DFT results

IrNiSn4 in P4/mmm
functional: MACE-MPA-0 (machine-learned potential)
remark: without LO-TO splitting
top optical phonon: 167 cm⁻¹

Sc2BiSe in R3m
functional: DFT-PBEsol
remark: without LO-TO splitting
top optical phonon: 233 cm⁻¹

Mg5Zn4 in I4/mmm
functional: DFT-PBEsol
remark: without LO-TO splitting
top optical phonon: 298 cm⁻¹

Co2Ni8Zn in C2/m
functional: DFT-r2SCAN
remark: without LO-TO splitting
top optical phonon: 279 cm⁻¹

SrAg2Zn in R-3m
functional: DFT-PBEsol
remark: without LO-TO splitting
top optical phonon: 174 cm⁻¹

Pd4Au5 in Immm
functional: DFT-PBEsol
remark: without LO-TO splitting
top optical phonon: 183 cm⁻¹

RbCl2F in P4/mmm
functional: WC
remark: without LO-TO splitting
top optical phonon: 440 cm⁻¹

Ag4TeO5 in I4/m
functional: SevenNet-0 (machine-learned potential)
remark: without LO-TO splitting
top optical phonon: 554 cm⁻¹

Au2In2SnBi in R3m
functional: PET-OMat-S (machine-learned potential)
remark: without LO-TO splitting
top optical phonon: 114 cm⁻¹

SrMgAuAg in R3m
functional: DFT-PBEsol
remark: without LO-TO splitting
top optical phonon: 262 cm⁻¹

TiNbRu2 in P4/mmm
functional: DFT-PBEsol
remark: without LO-TO splitting
top optical phonon: 336 cm⁻¹

CoPt4 in I4/m
functional: DFT-PBEsol
remark: without LO-TO splitting
top optical phonon: 187 cm⁻¹

YTi2Rh3 in P4/mmm
functional: DFT-PBEsol
remark: without LO-TO splitting
top optical phonon: 279 cm⁻¹

Ti2Cr2C3 in C2/m
functional: SevenNet-0 (machine-learned potential)
remark: without LO-TO splitting
top optical phonon: 644 cm⁻¹

CaIrGa4 in Pmma
functional: DFT-PBEsol
remark: without LO-TO splitting
top optical phonon: 330 cm⁻¹

ScZrPSe in R3m
functional: PET-OMat-S (machine-learned potential)
remark: without LO-TO splitting
top optical phonon: 375 cm⁻¹

TiMnRh2 in P4/mmm
functional: DFT-PBEsol
remark: without LO-TO splitting
top optical phonon: 295 cm⁻¹

AuAg3In8 in Pm-3m
functional: SevenNet-0 (machine-learned potential)
remark: without LO-TO splitting
top optical phonon: 128 cm⁻¹

NiVO4 in C2/c
functional: PET-OMat-S (machine-learned potential)
remark: without LO-TO splitting
top optical phonon: 844 cm⁻¹

Ba2NiZn in R3m
functional: SevenNet-0 (machine-learned potential)
remark: without LO-TO splitting
top optical phonon: 132 cm⁻¹

NbMo in Pm-3m
functional: PET-OMAD-S (machine-learned potential)
remark: without LO-TO splitting
top optical phonon: 246 cm⁻¹

Mg4La5Al in P4/mmm
functional: DFT-PBEsol
remark: without LO-TO splitting
top optical phonon: 206 cm⁻¹

IrRh4In5 in P4/mmm
functional: MACE-MPA-0 (machine-learned potential)
remark: without LO-TO splitting
top optical phonon: 181 cm⁻¹

Y6GaTe5 in C2/m
functional: PET-OMat-S (machine-learned potential)
remark: without LO-TO splitting
top optical phonon: 199 cm⁻¹

VAlO3 in P21/m
functional: PET-OMat-S (machine-learned potential)
remark: not the ground state; without LO-TO splitting
top optical phonon: 816 cm⁻¹

YPt5Al2 in I4/mmm
functional: DFT-PBEsol
remark: without LO-TO splitting
top optical phonon: 354 cm⁻¹

Ni3Ge2 in R-3m
functional: SevenNet-l3i5 (machine-learned potential)
remark: without LO-TO splitting
top optical phonon: 333 cm⁻¹

TiRuPtAl in P4mm
functional: DFT-PBEsol
remark: without LO-TO splitting
top optical phonon: 390 cm⁻¹

Ca4Pt3 in R-3m
functional: DFT-PBEsol
remark: without LO-TO splitting
top optical phonon: 228 cm⁻¹

Zr3Ir2RhGa3 in P-62m
functional: PET-OMat-S (machine-learned potential)
remark: without LO-TO splitting
top optical phonon: 235 cm⁻¹

Rb2MgCl2Br2 in I4/mmm
functional: DFT-PBEsol
remark: without LO-TO splitting
top optical phonon: 267 cm⁻¹

SnPtS2Te2 in Imm2
functional: PET-OMat-S (machine-learned potential)
remark: without LO-TO splitting
top optical phonon: 277 cm⁻¹